First-principles data

1T-NbS2 (P-3m1), +2% uniaxial strain along [11-20]
functional: rev-vdW-DF2
average DOS within approximately ±0.2 eV of the Fermi level: 0.604 states/eV per atom
⟨v_F⟩: 4.441 10⁵ m/s
energy difference ΔE with respect to the unstrained lattice: 3.233 meV/atom
stress along the uniaxial loading direction (positive for tension): 2.830 GPa